First-principles data

| crystal | symmetry | case | method | remark | result |
|---|---|---|---|---|---|
| RhSi | Pnma, no. 62 | freestanding 1.06-nm-diameter nanowire oriented along the [010] direction, modeled as a periodic Rh10Si10 cell of 20 atoms | RPBE on rescaled r2SCAN geometries | functionals differ widely on its moments | highest atom-resolved magnetic moment 0.00 μ_B |
| Al3Ti | I4/mmm, no. 139 | freestanding 0.47-nm-diameter nanowire oriented along the [110] direction, D0₂₂ structure, 6 atoms per repeat, Al4Ti2 | PBEsol on rescaled r2SCAN geometries | partly reconstructed from the ideal cut; another spin state competes | highest atom-resolved magnetic moment 1.21 μ_B; minimum local magnetic moment (negative if antiparallel to the largest) 0.00 μ_B; net magnetic moment per 6-atom cell (sum of atomic moments) 2.52 μ_B |
| TiN | Fm-3m, no. 225 | freestanding 0.63-nm-diameter nanowire oriented along the [111] direction, modeled as a periodic Ti12N12 cell of 24 atoms | PBEsol on rescaled r2SCAN geometries | - | highest atom-resolved magnetic moment 0.31 μ_B; minimum local magnetic moment (negative if antiparallel to the largest) -0.18 μ_B; net magnetic moment per 24-atom cell (sum of atomic moments) 0.45 μ_B |
| Ta2N | P-3m1, no. 164 | freestanding 0.44-nm-diameter nanowire oriented along the [10-10] direction, modeled as a periodic Ta4N2 cell of 6 atoms | RPBE on rescaled r2SCAN geometries | functionals differ widely on its moments; another spin state competes | highest atom-resolved magnetic moment 0.19 μ_B; minimum local magnetic moment (negative if antiparallel to the largest) 0.04 μ_B; net magnetic moment per 6-atom cell (sum of atomic moments) 0.84 μ_B |
| WC | P-6m2, no. 187 | freestanding 3.06 nm (11-20) film, 21-layer slab | r2SCAN | magnetic here, unlike the bulk, perhaps spuriously; functionals differ widely on its moments | highest atom-resolved magnetic moment 0.15 μ_B; minimum local magnetic moment (negative if antiparallel to the largest) -0.02 μ_B; net magnetic moment per 42-atom cell (sum of atomic moments) 0.24 μ_B |
| W2N | I41/amd, no. 141 | freestanding 0.75 nm (101) film, 12-atomic-layer slab, W-terminated on both sides, each cut 0.94 Å above the next N/W layer | RPBE on rescaled r2SCAN geometries | functionals differ widely on its moments | highest atom-resolved magnetic moment 0.10 μ_B; minimum local magnetic moment (negative if antiparallel to the largest) -0.02 μ_B; net magnetic moment per 12-atom cell (sum of atomic moments) 0.20 μ_B |
| OsAl | Pm-3m, no. 221 | freestanding 0.83-nm-diameter nanowire oriented along the [100] direction, modeled as a periodic Al6Os6 cell of 12 atoms | r2SCAN | magnetic here, unlike the bulk, perhaps spuriously; functionals differ widely on its moments; its moments gain little, and may vanish with more k-points | highest atom-resolved magnetic moment 0.30 μ_B; minimum local magnetic moment (negative if antiparallel to the largest) -0.18 μ_B; net magnetic moment per 12-atom cell (sum of atomic moments) 0.37 μ_B |
| Ni | Fm-3m | free-standing 0.46 nm diameter [110] nanowire, 4 atoms per repeat | PBEsol | - | highest atom-resolved magnetic moment 0.85 μ_B; minimum local magnetic moment (negative if antiparallel to the largest) 0.81 μ_B; net magnetic moment per 4-atom cell (sum of atomic moments) 3.32 μ_B |
| Mo2N | I41/amd, no. 141 | freestanding 0.48-nm-diameter nanowire oriented along the [110] direction, modeled as a periodic Mo6N3 cell of 9 atoms | PBEsol on rescaled r2SCAN geometries | partly reconstructed from the ideal cut; functionals differ widely on its moments | highest atom-resolved magnetic moment 0.00 μ_B |
| MoP | P-6m2, no. 187 | freestanding 1.91-nm-diameter nanowire oriented along the [2-1-10] direction, modeled as a periodic Mo32P32 cell of 64 atoms | r2SCAN | magnetic here, unlike the bulk, perhaps spuriously | highest atom-resolved magnetic moment 1.00 μ_B; minimum local magnetic moment (negative if antiparallel to the largest) -0.38 μ_B; net magnetic moment per 64-atom cell (sum of atomic moments) 2.87 μ_B |
| Al3Zr | I4/mmm | free-standing 0.47 nm diameter [100] nanowire, D023 structure, 4 atoms per repeat, as Al3Zr | r2SCAN | magnetic here, unlike the bulk, perhaps spuriously; functionals differ widely on its moments | highest atom-resolved magnetic moment 0.59 μ_B; minimum local magnetic moment (negative if antiparallel to the largest) -0.06 μ_B; net magnetic moment per 4-atom cell (sum of atomic moments) 0.62 μ_B |
| CoSi2 | Fm-3m, no. 225 | (111) cleavage with Cr replacing Co atoms at the fracture plane, fluorite-type structure, 2.05 Cr per nm² (1 per 4 primitive surface cells), charge-neutral cell, cleaved between atomic planes 1.53 Å apart, Si-terminated on both sides | r2SCAN | - | largest site magnetic moment with the two halves moved rigidly far apart 2.14 μ_B |
| Si | Fd-3m, no. 227 | (111) cleavage through a layer of interstitial Fe, iron sheet concentration 1.95/nm², equivalent to 1 in every 4 primitive planar cells, neutral supercell, split at an interlayer distance of 2.36 Å | r2SCAN | - | largest magnetic moment on any atom after rigid separation by 2.2 Å 3.10 μ_B; largest site magnetic moment with the two halves moved rigidly far apart 3.14 μ_B |
| TaN | P-6m2, no. 187 | freestanding 1.34-nm-diameter nanowire oriented along the [0001] direction, modeled as a periodic Ta19N19 cell of 38 atoms | RPBE on rescaled r2SCAN geometries | a lower magnetic state may have been missed | highest atom-resolved magnetic moment 0.50 μ_B; minimum local magnetic moment (negative if antiparallel to the largest) -0.42 μ_B; net magnetic moment per 38-atom cell (sum of atomic moments) 0.17 μ_B |
| TiAl | P4/mmm, no. 123 | freestanding 0.93-nm-diameter nanowire oriented along the [110] direction, 4-atom-cell indexing, 12-atom axial period of stoichiometry Al6Ti6 | RPBE on rescaled r2SCAN geometries | a lower magnetic state may have been missed | highest atom-resolved magnetic moment 1.04 μ_B; minimum local magnetic moment (negative if antiparallel to the largest) -1.04 μ_B; net magnetic moment per 12-atom cell (sum of atomic moments) 0.01 μ_B |
| GaN | P63mc, no. 186 | (10-10) cleavage through a layer of interstitial Cu, wurtzite-type, 1 Cu per 4 planar primitive cells (1.51 at./nm²), electrically neutral cell, fracture through the 1.84 Å gap between atomic planes, Ga and N in the outermost layer of each face | r2SCAN | - | largest magnetic moment on any atom after rigid separation by 2.2 Å 0.06 μ_B; largest site magnetic moment with the two halves moved rigidly far apart 0.08 μ_B |
| TaC | Fm-3m, no. 225 | freestanding 0.22 nm (100) film, thickness of 1 atomic plane | r2SCAN | magnetic here, unlike the bulk, perhaps spuriously | highest atom-resolved magnetic moment 0.68 μ_B; minimum local magnetic moment (negative if antiparallel to the largest) -0.06 μ_B; net magnetic moment per 2-atom cell (sum of atomic moments) 0.62 μ_B |